Compound, Symmetry, Case, Method, Theoretical VBM–CBM gap [eV]
LiH, Fm-3m, "(110) surface, 11.4 Å film", DFT (PBE), 3.07